First-principles data

| Crystal | Space group | Case | Method | Remark | Result |
|---|---|---|---|---|---|
| Au4In3Sn2Sb | P3m1 | - | r2SCAN | - | D(E) averaged from about 0.4 eV below to about 0.4 eV above E_F 0.363 states/eV per atom |
| TaNb7As2P6 | Cm | neutral As vacancy (next to 6 Nb), 32-atom cell | HISS | - | D(E) averaged from about 0.4 eV below to about 0.4 eV above E_F 0.241 states/eV per atom |
| tetragonal NiAgAl2 | P4/mmm, #123 | Co(Ni) defect, 1 in every 8 substituted | r2SCAN+rVV10 | doubtful | D(E) averaged from about 0.4 eV below to about 0.4 eV above E_F 0.293 states/eV per atom |
| orthorhombic WAl3 | Pmm2, #25 | neutral V(Al) defect (site 1 of 3), cell size N_atoms = 32 | HSE06 | - | D(E) averaged from about 0.4 eV below to about 0.4 eV above E_F 0.284 states/eV per atom |
| Sn3Si3CGe5 | Cm | neutral Sn vacancy (next to 1 C), 36-atom cell | HSE06 | - | D(E) averaged from about 0.4 eV below to about 0.4 eV above E_F 0.151 states/eV per atom |
| orthorhombic Ti2TaAl9 | Fmmm, #69 | neutral V(Ti) defect, cell size N_atoms = 36 | PBEsol | - | D(E) averaged from about 0.4 eV below to about 0.4 eV above E_F 0.356 states/eV per atom |
| Mn5Si3-type Zr5Si3 | P63/mcm | - | HSE12s | - | D(E) averaged from about 0.4 eV below to about 0.4 eV above E_F 0.397 states/eV per atom |
| tetragonal Pd5SnGe | P4/mmm, #123 | Cd(Sn) defect, 1 in every 4 substituted | PBEsol | - | D(E) averaged from about 0.4 eV below to about 0.4 eV above E_F 0.268 states/eV per atom |
| RuCo3Si8 | Fmmm | - | HSE06 | - | D(E) averaged from about 0.4 eV below to about 0.4 eV above E_F 0.320 states/eV per atom |
| hexagonal Zr5Pb3O | P6_3/mcm, #193 | - | r2SCAN-L | - | D(E) averaged from about 0.4 eV below to about 0.4 eV above E_F 0.554 states/eV per atom |
| orthorhombic CaLaGaSi | Amm2, #38 | Ge(Si) defect, 1 in every 7 substituted | r2SCAN | - | D(E) averaged from about 0.4 eV below to about 0.4 eV above E_F 0.454 states/eV per atom |
| rhombohedral CaScS2 | R-3m, #166 | neutral V(Ca) defect, cell size N_atoms = 28 | TASK | - | D(E) averaged from about 0.4 eV below to about 0.4 eV above E_F 0.388 states/eV per atom |
| trigonal EuZn2Sb2 | P-3m1, #164 | -2% biaxial strain in the (0001) plane, indexed on the ordered cell | PBEsol | - | D(E) averaged from about 0.4 eV below to about 0.4 eV above E_F 1.176 states/eV per atom; spin polarisation of the electronic states near the Fermi level 93.68 %; highest spin magnetic moment among all atomic sites 6.798 μB |
| triclinic Ga3AlN2Sb2 | P1, #1 | - | PBEsol | - | D(E) averaged from about 0.4 eV below to about 0.4 eV above E_F 0.195 states/eV per atom |
| tetragonal V7Cr | I4/mmm, #139 | Nb(Cr) defect, 1 in every 4 substituted | HSE12 | doubtful: the cell isn't fully relaxed | D(E) averaged from about 0.4 eV below to about 0.4 eV above E_F 0.929 states/eV per atom |
| γ′-Ni3Al | Pm-3m | Rh substituting for Al, 1 in 8 | r2SCAN+rVV10 | - | D(E) averaged from about 0.4 eV below to about 0.4 eV above E_F 0.679 states/eV per atom; spin polarisation of the electronic states near the Fermi level -51.89 %; total spin magnetic moment of the cell 10.64 μB; highest spin magnetic moment among all atomic sites 1.165 μB |
| Ti3Cu4In | P4/mmm | - | PBEsol | - | D(E) averaged from about 0.4 eV below to about 0.4 eV above E_F 0.875 states/eV per atom; spin polarisation of the electronic states near the Fermi level 5.96 %; highest spin magnetic moment among all atomic sites 0.687 μB |
| Ca2Pt3Cu | R-3m | Li substituting for Cu, 1 in 4 | HSE06 | - | D(E) averaged from about 0.4 eV below to about 0.4 eV above E_F 0.384 states/eV per atom |
| Rb2KPdF6 | I4/m | neutral Rb vacancy, 30-atom cell | r2SCAN-L | - | D(E) averaged from about 0.4 eV below to about 0.4 eV above E_F 0.373 states/eV per atom |
| NbO-type MoN | - | neutral V(N) defect, cell size N_atoms = 24 | PBEsol | - | D(E) averaged from about 0.4 eV below to about 0.4 eV above E_F 0.454 states/eV per atom |
| delta-Cr | - | Mo(Cr) defect (14-fold site), 1 in every 32 substituted | N12 | - | D(E) averaged from about 0.4 eV below to about 0.4 eV above E_F 0.928 states/eV per atom |
| monoclinic Cu2Ag4Au2Al | Cm, #8 | - | r2SCAN+D3(BJ)-ATM+SOC | - | D(E) averaged from about 0.4 eV below to about 0.4 eV above E_F 0.283 states/eV per atom |
| Y8C3NS4 | R-3m | neutral C vacancy, 32-atom cell | r2SCAN+D3(BJ) | - | D(E) averaged from about 0.4 eV below to about 0.4 eV above E_F 0.245 states/eV per atom |
| hexagonal Fe3Ge | - | Cr(Fe) defect, 1 in every 18 substituted | r2SCAN | - | D(E) averaged from about 0.4 eV below to about 0.4 eV above E_F 0.534 states/eV per atom; spin polarisation of the electronic states near the Fermi level -16.85 %; total spin magnetic moment of the cell 40.48 μB; highest spin magnetic moment among all atomic sites 2.515 μB |
| PdNb2S4Se2 | C2/m | Al substituting for Pd, 1 in 5 | rev-vdW-DF2 | - | D(E) averaged from about 0.4 eV below to about 0.4 eV above E_F 0.172 states/eV per atom |
| rhombohedral Pd3Tl2Se2 | R-3m, #166 | - | rMS-RPBEl | - | D(E) averaged from about 0.4 eV below to about 0.4 eV above E_F 0.518 states/eV per atom |
| orthorhombic Mn2FePt2Ni7 | Cmmm, #65 | neutral V(Ni) defect (next to 4 Mn, 4 Ni and 4 Pt), cell size N_atoms = 24 | PBEsol | - | D(E) averaged from about 0.4 eV below to about 0.4 eV above E_F 0.964 states/eV per atom; spin polarisation of the electronic states near the Fermi level -3.54 %; total spin magnetic moment of the cell 28.04 μB; highest spin magnetic moment among all atomic sites 3.357 μB |
| monoclinic Mo3Cu4Al4 | Cm, #8 | neutral V(Al) defect (site 1 of 4), cell size N_atoms = 33 | SG4 | - | D(E) averaged from about 0.4 eV below to about 0.4 eV above E_F 0.575 states/eV per atom |
| monoclinic CrPt4Ni3 | C2/m, #12 | Li(Ni) defect (next to 4 Ni and 8 Pt), 1 in every 12 substituted | PBEsol | doubtful: it relaxed to a cell whose proportions differ from the given one's by over 8% | D(E) averaged from about 0.4 eV below to about 0.4 eV above E_F 1.330 states/eV per atom; spin polarisation of the electronic states near the Fermi level 8.46 %; total spin magnetic moment of the cell 13.5 μB; highest spin magnetic moment among all atomic sites 2.163 μB |
| LaPd2O4 | I41/a | neutral La-on-Pd antisite, 28-atom cell | HISS | - | D(E) averaged from about 0.4 eV below to about 0.4 eV above E_F 0.244 states/eV per atom |
| filled skutterudite NdOs4P12 | - | Fe(Os) defect, 1 in every 8 substituted | PBEsol | - | D(E) averaged from about 0.4 eV below to about 0.4 eV above E_F 0.709 states/eV per atom; spin polarisation of the electronic states near the Fermi level 37.94 %; total spin magnetic moment of the cell 6.194 μB; highest spin magnetic moment among all atomic sites 3.137 μB |
| tetragonal CaCuBi | P4/nmm, #129 | Sn(Bi) defect, 1 in every 8 substituted | HSE06 | - | D(E) averaged from about 0.4 eV below to about 0.4 eV above E_F 0.123 states/eV per atom |